First-principles data

| Crystal | Symmetry | Case | Theory | Result |
|---|---|---|---|---|
| C8H2Cl4O4 | C2/m, monoclinic | at 3 GPa | BEEF-vdW | harmonic average of the effective mass of holes over crystal directions 3.849 mₑ |
| GdNiO2 | P4/mmm, tetragonal | - | MACE-MPA-0 (machine-learned potential) | average volume per atom 12.3 Å3/atom |
| Sc3Co2Al4 | P-6, hexagonal | spins alternating (0001) planes | DFT (r2SCAN) | magnetic moment 0.07 μB/atom |
| HfWO5 | Pm, monoclinic | +1% biaxial strain in the (001) plane | HSE06@PBE | calculated electronic band gap 3.21 eV |